First-principles data

With derived from HSE06, and from the study of self-trapping (r2SCAN, with the carrier's self-interaction removed), with any spin-orbit correction, we obtain for orthorhombic KVO3 (Pbcm, No. 57) a calculated band gap, with any spin-orbit shift, less the depth of the self-trapped hole's level of 2.98 eV.

With r2SCAN+rVV10, we obtain for monoclinic Al3SbI6 (P2_1, No. 4) a volume of 38.7 Å³/atom.